First-principles data

Q: What does HSE06 give for the (001) surface of barite-type TlO4Cl (t_film = 11.2 Å)?
A: The computed E_gap is 6.29 eV.

Q: What does HSE12 give for the (010) surface of Y2CoSi2 (space group No. 12) (t_film = 4.1 Å)?
A: The net spin moment is 0.29 μB per atom.

Task: estimate the HSE06+D3 result for La4H8BrCl3 (space group No. 6).
Answer: computed E_gap 3.19 eV

Q: What does r2SCAN give for manganese at the titanium position in TiTaCo3Cu (space group No. 160) (1/4 substitution)?
A: The density of states N(E) averaged over approximately E_F ± 0.4 eV is 1.002 states/eV per atom, the spin polarization near E_F is -17.41 %, the cell spin magnetic moment is 13.97 Bohr magnetons and the largest on-site spin moment is 3.509 Bohr magnetons.

Task: estimate the LDA result for the (001) surface of Rh4InSe8 (space group No. 216) (t_film = 5.3 Å).
Answer: computed E_gap 0.00 eV

Q: What does r2SCAN give for the (110) surface of Co8Si (space group No. 139) (t_film = 20.8 Å)?
A: The mean NN distance is 2.452 angstrom, the vertical distance between the film's topmost and bottommost nuclei is 19.21 angstrom and the minimum atomic pair distance r_min is 2.440 angstrom.

Task: estimate the HSE06 result for N substituting for O in Rb2IrO2F4 (space group C2/m) (1 in 8).
Answer: computed HOMO-LUMO energy gap ΔE_HL 1.756 eV, cell spin magnetic moment 3 Bohr magnetons and largest on-site spin moment 0.452 Bohr magnetons

Q: What does LDA give for a neutral Hf vacancy in HfMoN (space group P3m1) (27-atom cell, from the pure elements) (remark: doubtful: it includes the strain energy of another functional's geometry)?
A: The defect formation enthalpy ΔH_f is 4.49 eV.

Task: estimate the LDA result for MgPb2S3 (space group No. 71).
Answer: m_e* 0.24 m_e

Task: estimate the rVV10 result for barium at the tantalum position (site 2 of 2) in 6R-tantalum diselenide (space group No. 160) (1/8 substitution).
Answer: density of states N(E) averaged over approximately E_F ± 0.4 eV 0.541 states/eV per atom

Q: What does OFR2 give for MgHgZn2Se4 (space group Cm)?
A: The formation energy per atom is -0.73 eV per atom.

Q: What does RS-DDH give for RbK3Cu2As2 (space group No. 6)?
A: The computed largest energy gap near the Fermi level is 2.089 eV and the computed HOMO-LUMO energy gap ΔE_HL is 2.089 eV.